Formula & Case & Theory & Remark & Energy relative to the bulk rutile (P42/mnm) phase [meV per cation] & Energy of the crystal that it was cut from relative to the bulk rutile (P42/mnm) phase [meV per cation] \\
\hline
free-standing (100)-cut slab of Pbca TiO2 (brookite) containing 6 layers of metal atoms & indices based on a 9.2 × 5.4 × 5.1 Å unit cell, bare surfaces & PBEsol on r2SCAN+rVV10 geometries & not checked against measurements; these methods wrongly put other TiO2 phases below rutile & 250.6 & -41.9 \\